First-principles data

According to HSE06 on r2SCAN geometries, an O atom (bonded to 1 In, 1 Ga and 1 Zn; 3.41 Å from the defect) at an O vacancy holding one H (charge -1; as H on metal; the missing O was bonded to 2 In and 1 Ga; nearest metals Ga at 1.6 Å, In at 2.3 Å, Ga at 3.3 Å, In at 3.6 Å and In at 3.7 Å) in low-density a-InGaZnO4 model with ρ = 4.75 g·cm⁻³ (remark: such values missed their lab check; a learned potential made the glass; metals trap two of the electrons, and in HSE06 such forms are almost never as stable as charge +1) has a ¹⁷O NMR quadrupolar coupling parameter C_Q of 4.94 MHz.